We ran DFT (PBEsol) on Ca2AsH (P-6m2) (at 6 GPa) and found that its average electron effective mass is 1.35 m0.

We ran DFT (PBE) on tetragonal CaWO4 ((001) biaxial strain, ε_∥ = -3%, ε_⊥ = 0) and found that its average electron effective mass is 3.61 m0.

We ran GFN1-xTB (tight binding) on GeSi5 (P3m1) and found that its average electron effective mass is 0.32 m0.

We ran DFT-LDA on CdSnGe2O7 (C2, monoclinic) and found that its average electron effective mass is 0.24 m0.

When Ba2ZrSnO6 (P4/mmm, tetragonal) is calculated with DFT (PBE), the average electron effective mass is 0.30 m0.

When PbBr2 (P42/mnm, tetragonal) is calculated with r2SCAN meta-GGA (remark: doubtful), the average electron effective mass is 0.49 m0.

We ran DFT (PBE) on ordered Mg0.5Hg0.5S (P-4m2, tetragonal) and found that its average electron effective mass is 0.16 m0.

We ran DFT-LDA on ordered CdS0.5Se0.5 (P3m1, trigonal) (+1.6% (10-10) biaxial strain) (remark: doubtful: the gap is so narrow that the bands may be inverted) and found that its average electron effective mass is 0.04 m0.